Formula  System  Theory  Result
neutral Mn atom interacting with a neutral Sr atom in vacuum  lowest electronic state identified  scalar-relativistic r²SCAN  energy of the next electron configuration found above the lowest (1.4 Å apart) 0.88 eV; energy of the next electron configuration found above the lowest (1.5 Å apart) 0.26 eV; energy of the next electron configuration found above the lowest (1.6 Å apart) 0.28 eV; energy of the next electron configuration found above the lowest (1.8 Å apart) 0.88 eV; energy of the next electron configuration found above the lowest (2 Å apart) 0.67 eV; energy of the next electron configuration found above the lowest (2.2 Å apart) 0.53 eV
neutral Ne atom interacting with a neutral Sn atom in vacuum  lowest electronic state identified  scalar-relativistic r²SCAN  energy of the next electron configuration found above the lowest (2.8 Å apart) 0.29 eV
an isolated pair of neutral Pt and Hg atoms  lowest electronic state found  scalar-relativistic r²SCAN  energy of the next electron configuration found above the lowest (2.4 Å apart) 0.14 eV
an isolated pair of neutral K and Cd atoms  lowest electronic state found  scalar-relativistic r²SCAN  energy of the next electron configuration found above the lowest (1.8 Å apart) 0.37 eV; energy of the next electron configuration found above the lowest (2 Å apart) 0.21 eV; energy of the next electron configuration found above the lowest (2.2 Å apart) 0.07 eV; energy of the next electron configuration found above the lowest (2.4 Å apart) 0.07 eV; energy of the next electron configuration found above the lowest (2.6 Å apart) 0.22 eV; energy of the next electron configuration found above the lowest (2.8 Å apart) 0.37 eV
neutral F atom interacting with a neutral Ta atom in vacuum  lowest electronic state identified  scalar-relativistic r²SCAN  energy of the next electron configuration found above the lowest (0.2 Å apart) 0.82 eV; energy of the next electron configuration found above the lowest (0.25 Å apart) 0.68 eV; energy of the next electron configuration found above the lowest (0.7 Å apart) 0.14 eV; energy of the next electron configuration found above the lowest (0.9 Å apart) 0.13 eV; energy of the next electron configuration found above the lowest (1 Å apart) 0.79 eV; energy of the next electron configuration found above the lowest (1.1 Å apart) 0.80 eV
neutral Cr atom interacting with a neutral Ga atom in vacuum  lowest electronic state identified  scalar-relativistic r²SCAN  energy of the next electron configuration found above the lowest (1.1 Å apart) 0.17 eV; energy of the next electron configuration found above the lowest (1.2 Å apart) 0.77 eV; energy of the next electron configuration found above the lowest (1.3 Å apart) 0.91 eV; energy of the next electron configuration found above the lowest (1.4 Å apart) 0.54 eV; energy of the next electron configuration found above the lowest (1.5 Å apart) 0.19 eV; energy of the next electron configuration found above the lowest (1.6 Å apart) 0.15 eV
neutral Cl atom interacting with a neutral Ca atom in vacuum  lowest electronic state identified  scalar-relativistic r²SCAN  energy of the next electron configuration found above the lowest (0.5 Å apart) 0.29 eV; energy of the next electron configuration found above the lowest (0.7 Å apart) 0.09 eV; energy of the next electron configuration found above the lowest (0.8 Å apart) 0.36 eV; energy of the next electron configuration found above the lowest (0.9 Å apart) 0.36 eV; energy of the next electron configuration found above the lowest (1 Å apart) 0.02 eV; energy of the next electron configuration found above the lowest (1.1 Å apart) 0.17 eV
neutral C atom interacting with a neutral Y atom in vacuum  lowest electronic state identified  scalar-relativistic r²SCAN  energy of the next electron configuration found above the lowest (0.7 Å apart) 0.38 eV; energy of the next electron configuration found above the lowest (0.8 Å apart) 0.59 eV; energy of the next electron configuration found above the lowest (0.9 Å apart) 0.76 eV; energy of the next electron configuration found above the lowest (1 Å apart) 0.96 eV
neutral Sr atom interacting with a neutral Sn atom in vacuum  lowest electronic state identified  scalar-relativistic r²SCAN  energy of the next electron configuration found above the lowest (0.8 Å apart) 0.41 eV; energy of the next electron configuration found above the lowest (0.9 Å apart) 0.56 eV; energy of the next electron configuration found above the lowest (1 Å apart) 0.63 eV; energy of the next electron configuration found above the lowest (1.1 Å apart) 0.75 eV; energy of the next electron configuration found above the lowest (1.2 Å apart) 0.91 eV; energy of the next electron configuration found above the lowest (1.6 Å apart) 0.96 eV
neutral P atom interacting with a neutral Ni atom in vacuum  lowest electronic state identified  scalar-relativistic r²SCAN  energy of the next electron configuration found above the lowest (0.4 Å apart) 0.93 eV; energy of the next electron configuration found above the lowest (0.7 Å apart) 0.33 eV; energy of the next electron configuration found above the lowest (0.8 Å apart) 0.06 eV; energy of the next electron configuration found above the lowest (0.9 Å apart) 0.46 eV; energy of the next electron configuration found above the lowest (1 Å apart) 0.99 eV; energy of the next electron configuration found above the lowest (1.2 Å apart) 0.62 eV
neutral Kr atom interacting with a neutral Tc atom in vacuum  lowest electronic state identified  scalar-relativistic r²SCAN  energy of the next electron configuration found above the lowest (1.8 Å apart) 0.19 eV; energy of the next electron configuration found above the lowest (2 Å apart) 0.01 eV; energy of the next electron configuration found above the lowest (2.2 Å apart) 0.20 eV; energy of the next electron configuration found above the lowest (2.4 Å apart) 0.14 eV; energy of the next electron configuration found above the lowest (2.6 Å apart) 0.13 eV; energy of the next electron configuration found above the lowest (2.8 Å apart) 0.13 eV
neutral Li atom interacting with a neutral Mo atom in vacuum  lowest electronic state identified  scalar-relativistic r²SCAN  energy of the next electron configuration found above the lowest (1.1 Å apart) 0.02 eV; energy of the next electron configuration found above the lowest (1.2 Å apart) 0.20 eV; energy of the next electron configuration found above the lowest (1.3 Å apart) 0.33 eV; energy of the next electron configuration found above the lowest (1.4 Å apart) 0.24 eV; energy of the next electron configuration found above the lowest (1.5 Å apart) 0.21 eV; energy of the next electron configuration found above the lowest (1.6 Å apart) 0.03 eV
an isolated pair of neutral Be and Nb atoms  lowest electronic state found  scalar-relativistic r²SCAN  energy of the next electron configuration found above the lowest (2 Å apart) 0.27 eV; energy of the next electron configuration found above the lowest (2.2 Å apart) 0.03 eV
an isolated pair of neutral Cl and Pd atoms  lowest electronic state found  scalar-relativistic r²SCAN  energy of the next electron configuration found above the lowest (0.25 Å apart) 0.52 eV; energy of the next electron configuration found above the lowest (0.3 Å apart) 0.19 eV; energy of the next electron configuration found above the lowest (0.35 Å apart) 0.69 eV; energy of the next electron configuration found above the lowest (1 Å apart) 0.64 eV; energy of the next electron configuration found above the lowest (1.2 Å apart) 0.35 eV; energy of the next electron configuration found above the lowest (1.3 Å apart) 0.51 eV
neutral Cu atom interacting with a neutral Pb atom in vacuum  lowest electronic state identified  scalar-relativistic r²SCAN  energy of the next electron configuration found above the lowest (0.35 Å apart) 0.34 eV; energy of the next electron configuration found above the lowest (0.9 Å apart) 0.70 eV; energy of the next electron configuration found above the lowest (1 Å apart) 0.96 eV; energy of the next electron configuration found above the lowest (1.1 Å apart) 0.38 eV; energy of the next electron configuration found above the lowest (1.4 Å apart) 0.85 eV; energy of the next electron configuration found above the lowest (1.5 Å apart) 0.36 eV
an isolated pair of neutral Mn and Sb atoms  lowest electronic state found  scalar-relativistic r²SCAN  energy of the next electron configuration found above the lowest (1 Å apart) 0.75 eV; energy of the next electron configuration found above the lowest (1.1 Å apart) 0.17 eV; energy of the next electron configuration found above the lowest (1.2 Å apart) 0.29 eV; energy of the next electron configuration found above the lowest (1.3 Å apart) 0.01 eV; energy of the next electron configuration found above the lowest (1.4 Å apart) 0.34 eV; energy of the next electron configuration found above the lowest (1.5 Å apart) 0.46 eV
neutral Nb atom interacting with a neutral Cs atom in vacuum  lowest electronic state identified  scalar-relativistic r²SCAN  energy of the next electron configuration found above the lowest (1.2 Å apart) 0.87 eV; energy of the next electron configuration found above the lowest (1.3 Å apart) 0.69 eV; energy of the next electron configuration found above the lowest (1.4 Å apart) 0.48 eV; energy of the next electron configuration found above the lowest (1.5 Å apart) 1 eV; energy of the next electron configuration found above the lowest (1.8 Å apart) 0.98 eV; energy of the next electron configuration found above the lowest (2 Å apart) 0.40 eV
neutral K atom interacting with a neutral Mo atom in vacuum  lowest electronic state identified  scalar-relativistic r²SCAN  energy of the next electron configuration found above the lowest (0.25 Å apart) 0.32 eV; energy of the next electron configuration found above the lowest (0.35 Å apart) 0.39 eV; energy of the next electron configuration found above the lowest (0.4 Å apart) 0.75 eV; energy of the next electron configuration found above the lowest (0.45 Å apart) 0.25 eV; energy of the next electron configuration found above the lowest (0.5 Å apart) 0.97 eV; energy of the next electron configuration found above the lowest (0.8 Å apart) 0.01 eV
neutral Ne atom interacting with a neutral Cd atom in vacuum  lowest electronic state identified  scalar-relativistic r²SCAN  energy of the next electron configuration found above the lowest (0.2 Å apart) 0.97 eV; energy of the next electron configuration found above the lowest (0.25 Å apart) 0.90 eV; energy of the next electron configuration found above the lowest (0.3 Å apart) 0.91 eV; energy of the next electron configuration found above the lowest (0.4 Å apart) 0.64 eV; energy of the next electron configuration found above the lowest (0.45 Å apart) 0.33 eV; energy of the next electron configuration found above the lowest (1 Å apart) 0.37 eV
neutral Mo atom interacting with a neutral In atom in vacuum  lowest electronic state identified  scalar-relativistic r²SCAN  energy of the next electron configuration found above the lowest (1.4 Å apart) 0.03 eV; energy of the next electron configuration found above the lowest (1.5 Å apart) 0.66 eV; energy of the next electron configuration found above the lowest (1.8 Å apart) 0.41 eV; energy of the next electron configuration found above the lowest (2 Å apart) 0.25 eV; energy of the next electron configuration found above the lowest (2.2 Å apart) 0.68 eV; energy of the next electron configuration found above the lowest (2.4 Å apart) 0.26 eV
neutral Pd atom interacting with a neutral Ir atom in vacuum  lowest electronic state identified  scalar-relativistic r²SCAN  energy of the next electron configuration found above the lowest (0.45 Å apart) 0.35 eV; energy of the next electron configuration found above the lowest (0.5 Å apart) 0.55 eV; energy of the next electron configuration found above the lowest (0.6 Å apart) 0.42 eV; energy of the next electron configuration found above the lowest (0.7 Å apart) 0.21 eV; energy of the next electron configuration found above the lowest (0.8 Å apart) 0.61 eV; energy of the next electron configuration found above the lowest (1.1 Å apart) 0.68 eV
neutral Pd atom interacting with a neutral I atom in vacuum  lowest electronic state identified  scalar-relativistic r²SCAN  energy of the next electron configuration found above the lowest (0.35 Å apart) 0.15 eV; energy of the next electron configuration found above the lowest (0.4 Å apart) 0.02 eV; energy of the next electron configuration found above the lowest (0.45 Å apart) 0.29 eV; energy of the next electron configuration found above the lowest (0.6 Å apart) 0.64 eV; energy of the next electron configuration found above the lowest (0.7 Å apart) 0.42 eV; energy of the next electron configuration found above the lowest (0.8 Å apart) 0.09 eV
neutral Be atom interacting with a neutral Na atom in vacuum  lowest electronic state identified  scalar-relativistic r²SCAN  energy of the next electron configuration found above the lowest (0.05 Å apart) 0.68 eV; energy of the next electron configuration found above the lowest (0.07 Å apart) 0.05 eV; energy of the next electron configuration found above the lowest (0.1 Å apart) 0.18 eV; energy of the next electron configuration found above the lowest (0.125 Å apart) 0.07 eV; energy of the next electron configuration found above the lowest (0.15 Å apart) 0.34 eV; energy of the next electron configuration found above the lowest (0.2 Å apart) 0.73 eV
neutral Ca atom interacting with a neutral Tl atom in vacuum  lowest electronic state identified  scalar-relativistic r²SCAN  energy of the next electron configuration found above the lowest (1.5 Å apart) 0.23 eV; energy of the next electron configuration found above the lowest (1.6 Å apart) 0.37 eV; energy of the next electron configuration found above the lowest (1.8 Å apart) 0.62 eV; energy of the next electron configuration found above the lowest (2 Å apart) 0.90 eV; energy of the next electron configuration found above the lowest (2.2 Å apart) 0.95 eV; energy of the next electron configuration found above the lowest (2.4 Å apart) 0.55 eV
neutral Mg atom interacting with a neutral Zr atom in vacuum  lowest electronic state identified  scalar-relativistic r²SCAN  energy of the next electron configuration found above the lowest (0.2 Å apart) 0.66 eV; energy of the next electron configuration found above the lowest (0.5 Å apart) 0.37 eV; energy of the next electron configuration found above the lowest (0.6 Å apart) 0.74 eV; energy of the next electron configuration found above the lowest (0.9 Å apart) 0.76 eV; energy of the next electron configuration found above the lowest (1 Å apart) 0.42 eV; energy of the next electron configuration found above the lowest (1.3 Å apart) 0.68 eV
neutral Cr atom interacting with a neutral As atom in vacuum  lowest electronic state identified  scalar-relativistic r²SCAN  energy of the next electron configuration found above the lowest (0.3 Å apart) 0.62 eV; energy of the next electron configuration found above the lowest (0.8 Å apart) 0.74 eV; energy of the next electron configuration found above the lowest (0.9 Å apart) 0.42 eV; energy of the next electron configuration found above the lowest (1 Å apart) 0.45 eV; energy of the next electron configuration found above the lowest (1.1 Å apart) 0.08 eV; energy of the next electron configuration found above the lowest (1.2 Å apart) 0.34 eV
neutral Cl atom interacting with a neutral Tc atom in vacuum  lowest electronic state identified  scalar-relativistic r²SCAN  energy of the next electron configuration found above the lowest (0.25 Å apart) 0.89 eV; energy of the next electron configuration found above the lowest (0.3 Å apart) 0.77 eV; energy of the next electron configuration found above the lowest (0.35 Å apart) 0.61 eV; energy of the next electron configuration found above the lowest (0.45 Å apart) 0.91 eV; energy of the next electron configuration found above the lowest (0.5 Å apart) 0.01 eV; energy of the next electron configuration found above the lowest (0.6 Å apart) 0.35 eV
neutral Ti atom interacting with a neutral Zn atom in vacuum  lowest electronic state identified  scalar-relativistic r²SCAN  energy of the next electron configuration found above the lowest (2.2 Å apart) 0.29 eV; energy of the next electron configuration found above the lowest (2.4 Å apart) 0.18 eV
neutral Ar atom interacting with a neutral Ca atom in vacuum  lowest electronic state identified  scalar-relativistic r²SCAN  energy of the next electron configuration found above the lowest (0.2 Å apart) 0.08 eV; energy of the next electron configuration found above the lowest (0.25 Å apart) 0.10 eV; energy of the next electron configuration found above the lowest (0.3 Å apart) 0.52 eV; energy of the next electron configuration found above the lowest (0.35 Å apart) 0.55 eV; energy of the next electron configuration found above the lowest (0.5 Å apart) 0.50 eV; energy of the next electron configuration found above the lowest (0.7 Å apart) 0.51 eV
neutral He atom interacting with a neutral Rh atom in vacuum  lowest electronic state identified  scalar-relativistic r²SCAN  energy of the next electron configuration found above the lowest (1.6 Å apart) 0.23 eV; energy of the next electron configuration found above the lowest (1.8 Å apart) 0.03 eV; energy of the next electron configuration found above the lowest (2 Å apart) 0.16 eV; energy of the next electron configuration found above the lowest (2.2 Å apart) 0.12 eV; energy of the next electron configuration found above the lowest (2.4 Å apart) 0.07 eV; energy of the next electron configuration found above the lowest (2.6 Å apart) 0.04 eV
an isolated pair of neutral Zn and Cs atoms  lowest electronic state found  scalar-relativistic r²SCAN  energy of the next electron configuration found above the lowest (1.2 Å apart) 0.63 eV; energy of the next electron configuration found above the lowest (1.3 Å apart) 0.57 eV; energy of the next electron configuration found above the lowest (1.4 Å apart) 0.56 eV; energy of the next electron configuration found above the lowest (1.5 Å apart) 0.60 eV; energy of the next electron configuration found above the lowest (1.6 Å apart) 0.68 eV; energy of the next electron configuration found above the lowest (1.8 Å apart) 0.90 eV
neutral I atom interacting with a neutral Re atom in vacuum  lowest electronic state identified  scalar-relativistic r²SCAN  energy of the next electron configuration found above the lowest (1.8 Å apart) 0.57 eV; energy of the next electron configuration found above the lowest (2 Å apart) 0.92 eV; energy of the next electron configuration found above the lowest (2.2 Å apart) 0.47 eV; energy of the next electron configuration found above the lowest (2.4 Å apart) 0.07 eV